Computed values

unsupported (011) nanosheet comprising 8 cationic layers of orthorhombic Pca21-HfO2, c as the polar axis, biaxial strain of +1.5%, no adsorbates by r²SCAN+rVV10 (remark: not checked against measurements) -> in-plane stress along the 5.30 Å cell edge in the bulk crystal at the same strain (tensile positive) 6.23 GPa, in-plane normal stress of the equally strained bulk transverse to the 5.30 Å lattice vector (positive in tension) 5.34 GPa, in-plane shear stress along the 5.30 Å cell axis (absolute value, bulk reference at the same strain) 0.01 GPa